DFT results

formula & symmetry & system & functional & remark & conduction band minimum below the vacuum level [eV] \\
\hline
C4Si3Ti & Cm, No. 8 & (010) surface, film 6.3 angstroms in thickness & PBEsol & - & 3.80 \\
NaPrS2 & R-3m, No. 166 & (11-20) surface, film 6.1 angstroms in thickness & PBEsol & - & 3.19 \\
AlGa2Sb3 & P63mc, No. 186 & (10-10) surface, film 3.7 angstroms in thickness & HSE06 & - & 3.51 \\
Cl7Nb3Te & P-3m1, No. 164 & isolated sheet, 1 layer thick & HISS & doubtful & 4.28 \\
Zr2Sn3S5Se5 & Cm & sheet, 1 layer & rVV10 & - & 6.08 \\
InS2Sc & - & (11-20)-oriented film, with a thickness of about 7 Å, orientation given in the ordered crystal's own axes & HSEsol & - & 3.89 \\
Mg3O8V2 & R-3m, No. 166 & (0001) surface, film 4.6 angstroms in thickness & PBEsol & - & 3.58 \\
AgF6V & C2/m, No. 12 & (100) surface, film 3.9 angstroms in thickness & PBEsol & - & 6.39 \\
HIOPb & - & isolated sheet & PBEsol & - & 3.13 \\
ordered LiBa0.5Sr0.5Sb & P-3m1, No. 164 & (11-20) surface, film 9.7 angstroms in thickness & r²SCAN+D3(BJ)-ATM & - & 2.08 \\
As2F12Zn & P-1, No. 2 & isolated sheet, 1 layer thick & r²SCAN & - & 5.96 \\
Ba2O6SrW & C2/m, No. 12 & (010) surface, film 6.0 angstroms in thickness & PBEsol & - & 1.93 \\
HfSSe & C2/m, No. 12 & isolated sheet, N = 5 layers & LDA & - & 5.41 \\
LiCN4H2O & - & boron atom occupying a carbon lattice site in a sheet, site fraction 1/4 & HSE06 & - & 3.83 \\
CaCu4P2 & P42/mnm, No. 136 & (001) surface, film 3.7 angstroms in thickness & SOGGA & - & 3.56 \\
LaSSeTl & R3m, No. 160 & (11-20) surface, film 10.7 angstroms in thickness & HSE06 & - & 2.37 \\
Mg2Cr2O7 & C2/m & (110) surface, 14.8 Å film & r²SCAN & - & 4.74 \\
Cu2SnBr6 & - & sheet & LDA & - & 5.88 \\
CdLiPSe4 & I-4, No. 82 & (100) surface, film 6.2 angstroms in thickness & r²SCAN & - & 3.81 \\
F3InMn & Ama2, No. 40 & (100) surface, film 4.1 angstroms in thickness & HSEsol & not the ground state & 2.37 \\
YGaSe2 & R-3m & (11-20) surface, 8.1 Å film & r²SCAN & - & 3.00 \\
CuIrS2 & C2/m, No. 12 & (001) surface, film 12.2 angstroms in thickness & BLYP & - & 4.30 \\
AsCrSe & P213, No. 198 & (001) surface, film 6.0 angstroms in thickness & r²SCAN & - & 4.78 \\
CsHSe & - & (100)-oriented film, with a thickness of about 10 Å, orientation given in the ordered crystal's own axes & r²SCAN & - & 1.09 \\
CoSb2O3Br2 & - & Pb substituting for Sb in a sheet, 12.5% Pb & HSE06 & not the ground state; doubtful & 5.16 \\
BiCa2Pd2 & C2/c, No. 15 & (100) surface, film 9.7 angstroms in thickness & PBEsol & - & 2.83 \\
Ca2HfO4 & Pbam, No. 55 & (100) surface, film 8.5 angstroms in thickness & PBEsol & - & 3.26 \\
AgTlO2 & R-3m & (11-20) surface, 6.9 Å film & HSE06 & doubtful: this k-mesh is coarse for a metal & 4.85 \\
ordered Cd0.6Zn0.4S0.4Te0.6 & Imm2, No. 44 & (100) surface, film 4.3 angstroms in thickness & r²SCAN & - & 3.62 \\
CaO3Ti & R-3, No. 148 & (10-11) surface, film 13.1 angstroms in thickness & r²SCAN+rVV10 & - & 1.27 \\
ordered W0.5Mo0.5S1.5Se0.5 & - & isolated sheet & r²SCAN+SOC & doubtful & 4.23 \\
CaPb2Te3 & - & (010)-oriented film, approximately 10 Å thick, with Ba on the outermost Ca sites & r²SCAN & - & 2.95 \\